Calculated properties

With LDA (VWN), we obtain for a sheet of SnO (remark: doubtful) a hole effective mass m_h* harmonically averaged over directions of 5.135 m_e.
With Tersoff (force field), we obtain for GeSi2 in Imma (remark: without LO-TO splitting) a highest optical phonon frequency at Γ of 531 cm^-1.
With GW (G0W0 from PBE), we obtain for indium gallium phosphide (InGa₂P₃) in No. 44 (+1% isotropic strain within the (001) plane) a theoretical lowest direct bandgap of 1.978 eV.
Calculations on the V-Mn-Co-Bi compound V₂MnCoBi₂ in No. 160 with MACE-MPA-0 (machine-learned potential) yield a C11 of 122.3 GPa, a C12 of 91.58 GPa, a C13 of 101.2 GPa, a C33 of 127.7 GPa and a C44 of 29.23 GPa.
Calculations on thallium indium iodide (Tl₂InI₃) in No. 65 (under an applied pressure of 1.5 GPa) with LDA (remark: doubtful: the gap is so narrow that the bands may be inverted) yield a hole effective mass m_h* harmonically averaged over directions of 0.224 m_e.
With r2SCAN, we obtain for sodium calcium vanadium oxide (NaCa₂V₃O₁₀) in No. 123 a conduction-band effective mass of 0.36 m_e.
Calculations on the Re-Mn-Al-Sn compound ReMnAl₂Sn₂ in No. 115 with PBE yield a N(E) within ~0.2 eV of E_F of 0.341 states/eV per atom, a spin polarisation in the vicinity of the Fermi level of -31.87 % and a maximum site-projected spin moment of 2.666 Bohr magnetons.
Calculations on LuAl3O6 in R-3 with SevenNet-l3i5+D3(BJ) (machine-learned potential) (remark: without LO-TO splitting) yield a highest optical phonon frequency at Γ of 782 cm^-1.
Calculations on manganite (HMnO₂) (under an applied pressure of 16 GPa) with HSE06 yield a theoretical lowest direct bandgap of 2.974 eV and a maximum site-projected spin moment of 3.710 Bohr magnetons.
Calculations on Hg₃Mg₃S₅Se in No. 156 with HSE06@PBE yield a theoretical lowest direct bandgap of 0.955 eV.
Calculations on MoW₃Se₆Te₂ in No. 156 (-0.75% isotropic strain within the (0001) plane) with HSE06@PBE yield a theoretical E_g of 1.00 eV.
With HSE06@PBE, we obtain for ordered Ga₀.₅Al₀.₅As in No. 156 (-1% isotropic strain within the (0001) plane) a theoretical lowest direct bandgap of 1.548 eV.
Calculations on LiTlIn2C2 in P-6m2 with PET-MAD-S 1.6 (machine-learned potential) yield a C44 of 10.44 GPa.
With rev-vdW-DF2, we obtain for Sn₄SSe₂Te in No. 6 a theoretical density of 5.851 g/cm³, an average nearest-neighbor distance ⟨d_NN⟩ of 2.765 angstrom, a length of lattice vector a of 4.582 angstrom, a unit-cell edge length b of 4.215 angstrom, a c-axis lattice parameter of 11.65 angstrom and an interaxial angle β in the conventional cell of 90.01 °.
With r2SCAN, we obtain for MnSe₂O₆ in No. 14 (uniaxial [001] strain of +3%, laterally clamped) a maximum site-projected spin moment of 2.828 Bohr magnetons, an E_strained − E_unstrained of 2.439 meV atom⁻¹ and a uniaxial stress (tension positive) of 2.348 GPa.
Calculations on PAsO₄ in No. 62 (-2.4% isotropic strain within the (001) plane) with r²SCAN+rVV10 yield a frequency of the lowest Γ-point optical mode (negative values denote imaginary frequencies) of 49.34 cm^-1.
Calculations on tantalum phosphide (TaP) in No. 109 (uniaxial [100] strain of -2.4%, laterally clamped) with PBEsol yield a frequency of the lowest Γ-point optical mode (negative values denote imaginary frequencies) of 147.1 cm^-1.
Calculations on Al2PAs in Cm with PBE yield a ΔE_f of -0.55 eV per atom.
With r2SCAN, we obtain for FeTa₄Te₄Se₄ in No. 216 (remark: not the ground state) a magnetic moment per atom of 0.32 μB/atom.
With LDA, we obtain for niobium carbide (NbC) in No. 225 (lattice fixed to that of HfC) an average nearest-neighbor distance ⟨d_NN⟩ of 2.289 angstrom and an average distance from the Nb site to its 6 nearest neighbors of 2.289 angstrom.
With PBEsol, we obtain for ordered W₀.₅Mo₀.₅Al₅ in No. 149 (+2% isotropic strain within the (0001) plane) a volume of 15.7 A^3/atom.
With PBE+rVV10L, we obtain for SbB3N4 in Pmm2 a N(E) within ~0.2 eV of E_F of 0.240 states/eV per atom.
With PBE, we obtain for an atomically thin sheet of niobium tin sulfide (NbSnS₄) a N(E) within ~0.2 eV of E_F of 0.457 states/eV per atom.
With PBEsol, we obtain for Ti₂CN in No. 8 a ΔE_f of -1.48 eV per atom.
With PET-OMAD-S (machine-learned potential), we obtain for SnGeSiN4 in I212121 a G_H of 76.14 GPa, an isotropic Young's modulus in the Voigt–Reuss–Hill (VRH) scheme of 199.2 GPa, an isotropic Poisson ratio (VRH) of 0.308, a calculated Vickers hardness (empirical relation) of 11.50 GPa, a longitudinal wave velocity of the polycrystalline aggregate of 7.049 km s⁻¹ and a transverse elastic wave velocity in the polycrystal of 3.714 km s⁻¹.
With WC, we obtain for cubic perovskite HfPbO₃ (optimization started from an orthorhombic Pmmm cell) (remark: doubtful: it includes the strain energy of another functional's geometry) a ΔE (vs. Pm-3m phase) of 0.01 meV atom⁻¹.
With SCAN, we obtain for magnesium zirconium oxide (MgZrO₃) in No. 99 (remark: doubtful) a hole effective mass m_h* harmonically averaged over directions of 1.557 m_e.
Calculations on the Li-Mg-Pt compound LiMgPt₄ in No. 174 (under biaxial strain of +3.6% in the (0001) plane, other dimensions fixed) with LAK yield a N(E) within ~0.2 eV of E_F of 0.498 states/eV per atom.
With MACE-MPA-0 (machine-learned potential), we obtain for spinel In₂NiS₄ (remark: not the ground state) a ΔE_f of -0.39 eV per atom.
Calculations on AlGa₂BN₄ in No. 8 with HSE06@PBE yield a theoretical E_g of 4.14 eV.
With r2SCAN, we obtain for the Ni-Sc compound NiSc in No. 221 (-1.5% isotropic strain within the (001) plane) a frequency of the lowest Γ-point optical mode (negative values denote imaginary frequencies) of 206.5 cm^-1.
With HSE06, we obtain for barium lead tin oxide (BaPbSn₂O₆) in No. 38 a theoretical lowest direct bandgap of 3.398 eV.